Computed values

formula & functional & remark & result \\
\hline
tetragonal bismuth oxybromide (001)/trigonal samarium oxysulfide (01$\bar{1}$1) & r2SCAN+rVV10 & - & work of separation per unit area 0.370 J/m²; minimum distance across the interface d$_{min}$ 3.22 angstrom; dipole potential step across the interface -0.369 eV \\
C15 NdMg$_{2}$(100)/hexagonal aluminum nitride (10$\bar{1}$0), fit 3 & r2SCAN+rVV10 & this method failed a lab check: work of separation & work of separation per unit area 2.03 J/m² \\